Calculated properties

According to DFT-PBEsol, tetragonal (P42/nmc) ZrO2 with La on 6.25% of the cation sites, Ce on 3.12% of the cation sites and compensating vacancies on 1.56% of the O sites (stress-free, one quasi-random Zr29La2CeO63 cell) (remark: the same calculation in r2SCAN+rVV10 missed its lab check) has a relative energy (polar Pca2_1 phase = 0) of -6.5 meV per formula unit. According to DFT (LDA), Al-Nb co-doped Pbcn HfO2 (3.12 cat.% Al, 3.12 cat.% Nb) (relaxed lattice parameters and positions (zero stress), one Hf30AlNbO64 SQS, no configurational averaging) (remark: not checked against measurements) has a relative energy (polar Pca2_1 phase = 0) of 97.7 meV per formula unit.